First-principles data

Compound & Case & Method & Remark & Result \\
\hline
surface reaction OH(ads) → H(ads) + O(ads) on Al-terminated RuAl(100) & - & rev-vdW-DF2 & not checked against measurements & ΔE_rxn (species adsorbed separately) 0.07 eV \\
clean Mo(110) surface & reaction MoO2Cl2 → MoO2Cl2* (between the inhibitors) at a full inhibitor layer of ethanol (bound by EtOH → C2H5O* + ½ H2; 5.9 per nm²), 1.54 nm² cell & optB88-vdW//r2SCAN+rVV10 & not checked against measurements; the inhibitors move aside, over an unknown barrier & adsorbed-product state energy with respect to the isolated reactants -2.70 eV \\
SiH2F2_ads → SiHF2_ads + H_ads on silicon-terminated tetragonal MoSi2(112) & - & r2SCAN+rVV10//rev-vdW-DF2 & not checked against measurements & ΔE_rxn (species adsorbed separately) -1.17 eV \\
CH2C(O)CHC(O)O* → CH2C(O)CHCO* + O* on Cu(111) & - & RPBE//rev-vdW-DF2 & not checked against measurements & ΔE_rxn (species adsorbed separately) 0.68 eV \\
a-Al2O3 (7.2 OH/nm²) & reaction [C2H5O]* + Mo(cht)(CO)3 → [C2H5O]Mo(cht)(CO)2* + CO (Mo(cht)(CO)3 = tricarbonyl(cycloheptatriene)molybdenum) at a full inhibitor layer of ethanol (bound by EtOH + OH* → C2H5O* + H2O; 5.4 per nm²), 1.11 nm² cell & r2SCAN+rVV10 & not checked against measurements; one patch of a glass that a learned potential made; the separated products may be too high; the slab has a lower form & overall reaction energy, separated reactants to separated products 1.42 eV \\
surface reaction SiN_ad → N_ad + Si_ad on the Ni termination of δ-Ni2Si(100) (unit cell with b < a < c) & - & RPBE//rev-vdW-DF2 & not checked against measurements; the surface itself rearranges & ΔE_rxn (species adsorbed separately) 0.23 eV \\
surface reaction BH2N(C(CH3)(NCH3))(CH3)(ads) → Me-amd(ads) + BH2(ads) on Rh(111) & Me-amd: N,N'-dimethylacetamidinate & r2SCAN+rVV10//rev-vdW-DF2 & not checked against measurements; the slab's lower magnetic state isn't used & ΔE_rxn (species adsorbed separately) 0.41 eV \\
CH2CO* → CH2* + CO* on Ir(111) & - & rev-vdW-DF2 & not checked against measurements & ΔE_rxn (species adsorbed separately) -0.80 eV \\
a-SiO2 (4.1 OH/nm²) & reaction [C4H9O3P]H* + HfI4 → [C4H9O3P]HfI3* + HI at a full inhibitor layer of butylphosphonic acid (bound by BuPO3H2 + OH* → PC4H10O3* + H2O; 3.4 per nm²), less one molecule per cell,, 1.45 nm² cell & r2SCAN+rVV10 & not checked against measurements; a chelated product may be lower; one patch of a glass that a learned potential made; the slab has a lower form & overall reaction energy, separated reactants to separated products -1.05 eV \\
amorphous WO3 slab with a surface OH density of 4.1 per nm², modeling the native oxide on tungsten & reaction butanal → butanal* (bound by its C and its O), 1.46 nm² cell & rev-vdW-DF2//r2SCAN+rVV10 & not checked against measurements; one patch of a glass that a learned potential made & adsorbed-product state energy with respect to the isolated reactants -0.54 eV \\
amorphous Ta2O5 with 4.7 OH per nm² & reaction [C6H6N]* + Ru(tmm)(CO)3 → [C6H6N]Ru(tmm)(CO)2* + CO (Ru(tmm)(CO)3 = tricarbonyl(trimethylenemethane)ruthenium) at a full inhibitor layer of aniline (bound by aniline + OH* → C6H6N* + H2O; 3.9 per nm²), less one molecule per cell,, 1.27 nm² cell & optB88-vdW//r2SCAN+rVV10 & not checked against measurements; one patch of a glass that a learned potential made; the slab has a lower form & adsorbed-product state energy with respect to the isolated reactants 1.26 eV; overall reaction energy, separated reactants to separated products 1.43 eV \\
reaction Ru(tmm)* → Ru(CH2C(CH)CH2)* + H* on Ru(10-15) & tmm: trimethylenemethane & r2SCAN+rVV10//rev-vdW-DF2 & this method puts whole depositions too far uphill & ΔE_rxn (species adsorbed separately) -0.27 eV \\
the reaction Si3H8* + Cl* → SiH3SiH2SiH2* + HCl* on Si-terminated CoSi2(111) & - & rev-vdW-DF2 & not checked against measurements; an adsorbed state has a lower form, perhaps behind a barrier; a pose with a barely broken bond is lower & ΔE_rxn (species adsorbed separately) 0.04 eV \\
amorphous Si3N4, surface groups: 4.3 NH2/nm² + 4.3 NH/nm² & reaction N-H* + Hf(NMe2)4 → N-Hf(NMe2)3* + HNMe2 (Hf(NMe2)4 = tetrakis(dimethylamido)hafnium) at a full inhibitor layer of butanoic acid (bound by nPrCOOH + NH2* → C4H7O2* + NH3; 4.3 per nm²), less one molecule per cell,, 1.16 nm² cell & rev-vdW-DF2//r2SCAN+rVV10 & not checked against measurements; its edge-sharing tetrahedra may be unusually reactive; one patch of a glass that a learned potential made; the slab has a lower form & adsorbed-product state energy with respect to the isolated reactants 1.48 eV \\
otherwise H-covered Si(110) & reaction Si2Cl6(g) → SiCl3* + SiCl3* (dissociative adsorption) at two bonded surface atoms (bare Si and bare Si), 1.25 nm² cell & HSE06-D3(BJ)//r2SCAN+rVV10 & not checked against measurements & reaction energy relative to the separated reactants -2.15 eV \\
the reaction CH3CH* → CH2CH* + H* on Al/Ni-terminated NiAl(110) & - & r2SCAN+rVV10//rev-vdW-DF2 & not checked against measurements & ΔE_rxn (species adsorbed separately) -0.21 eV \\
a-SiC:H with 42 at.% H (modeled as Si40C44H60) & reaction Si-H + H2 → Si-H + H2 of one molecule with one Si-H bond, at one 1.48 Å bond picked as typical, with the attacked Si bonded to H at 1.48, C at 1.85, C at 1.87 and C at 1.89 Å, and the leaving H to 1 Si & r2SCAN+rVV10 & this method missed its lab check on reaction energies; the glass is a bond-switching model; an exchange, so it measures only a rearrangement of the glass & reaction energy (relative to the gas-phase molecule and pristine glass, by-product in the gas phase, negative if exothermic) 0.00 eV \\
surface decomposition of SiClI* to SiCl* + I* on the Si termination of NbSi2(10-12) & - & optB88-vdW//rev-vdW-DF2 & not checked against measurements & ΔE_rxn (species adsorbed separately) -0.93 eV \\
reaction Ta((CH3)3CN)(N(CH3)2)3* + H* → Ta((CH3)3CN)(N(CH3)2)2* + HN(CH3)2* on Si-terminated TaSi2(10-12) & - & optB88-vdW//rev-vdW-DF2 & this method puts whole depositions too far uphill & ΔE_rxn (species adsorbed separately) -0.96 eV \\
bilayer-stepped 4H-SiC(0001):H surface & reaction NH3(g) + H* → NH2* + H2(g) (exchange with a surface group; the two bonds swap partners) at a surface C atom at a step's edge, 2.62 nm² cell & HSE06-D3(BJ)//r2SCAN+rVV10 & not checked against measurements & reaction energy ΔE, separated reactants → separated products 1.48 eV \\
BHOC(CH3)(CHC(CH3)(O))(ads) → BOC(CH3)(CHC(CH3)(O))(ads) + H(ads) on Co(0001) & - & optB88-vdW//rev-vdW-DF2 & not checked against measurements & ΔE_rxn (species adsorbed separately) 0.06 eV \\
W(110) + 0.9 I nm⁻² (terrace) & etch step *WI3 + *I → WI4(g) (the W is an adatom, and takes I from the terrace), 1.13 nm² cell & rev-vdW-DF2//r2SCAN+rVV10 & not checked against measurements; the initial surface has a lower form; the open-shell product is less sure & ΔE_rxn (to separated products) 7.47 eV \\
the reaction SiH2Cl2* → SiH2Cl* + Cl* on Si-terminated C54-TiSi2(111) precovered with 8.8 Br per nm² & 1.36 nm² cell & r2SCAN+rVV10//rev-vdW-DF2 & not checked against measurements; the surface itself rearranges; the layer rearranges into a lower form than its reference; an adsorbed state may be short-lived; the layer has a lower arrangement that the search missed; the search may have missed a lower arrangement of the layer; may include a further rebuilding of the surface; the layer is metastable & ΔE_rxn (species adsorbed separately) 0.81 eV \\
Ta(CH3O)3(NH2)(ads) → Ta(CH3O)3(NH)(ads) + H(ads) on ε-TaN(10-11) (N termination) & - & optB88-vdW//rev-vdW-DF2 & this method puts whole depositions too far uphill & ΔE_rxn (species adsorbed separately) -0.85 eV \\
surface reaction Mo(NH2)Br3(ads) → Mo(NH2)Br2(ads) + Br(ads) on the Mo/N-terminated (001) plane of β-Mo2N & - & rev-vdW-DF2 & this method puts whole depositions too far uphill & ΔE_rxn (species adsorbed separately) 0.02 eV \\
the reaction AlH(CH3)2* + RhCl3* → AlH(CH3)2Cl* + RhCl2* on Al/Rh-terminated RhAl(110) & - & rev-vdW-DF2 & this method puts whole depositions too far uphill; a bond is so stretched that an adsorbate may be little more than its pieces & ΔE_rxn (species adsorbed separately) -0.98 eV \\
phosphosilicate glass with one P to eight Si (modelled as Si32P4O74) & reaction P=O + NH3 → P(NH2)-OH of one molecule with one P=O bond, at one 1.45 Å bond picked for a low transition state and for a low product, with the attacked P bonded to 4 O, and the double bond's O to 1 P & r2SCAN on r2SCAN+rVV10 geometries & the same calculation in r2SCAN+rVV10 missed its lab check on reaction energies; the glass is a bond-switching model & product-state energy with the free molecule plus empty glass as the zero of energy (negative = more stable) 0.26 eV \\
breakdown of Al(C2H5)3Cl already adsorbed on Al/Ir-terminated IrAl(110) into Al(C2H5)2Cl* and C2H5* & - & optB88-vdW//rev-vdW-DF2 & this method puts whole depositions too far uphill; a bond is so stretched that an adsorbate may be little more than its pieces & ΔE_rxn (species adsorbed separately) -0.93 eV \\
breakdown of CHNH already adsorbed on Si/Ti-terminated Ti5Si3(0001) into CH* and NH* & - & r2SCAN+rVV10//rev-vdW-DF2 & not checked against measurements; run without spin, with rev-vdW-DF2's change with spin added; the program warned about an electronic state & ΔE_rxn (species adsorbed separately) -1.29 eV \\
CH2NCH2_ads → CH2NCH_ads + H_ads on silicon-terminated tetragonal WSi2(112) & - & RPBE//rev-vdW-DF2 & not checked against measurements & ΔE_rxn (species adsorbed separately) 0.29 eV \\
surface decomposition of C2H5* to C2H4* + H* on the Al termination of Al3Ta(110) & - & optB88-vdW//rev-vdW-DF2 & not checked against measurements & ΔE_rxn (species adsorbed separately) 0.76 eV \\
N2H4* → NH2NH* + H* on Ni(111) & - & rev-vdW-DF2 & not checked against measurements & ΔE_rxn (species adsorbed separately) -0.51 eV \\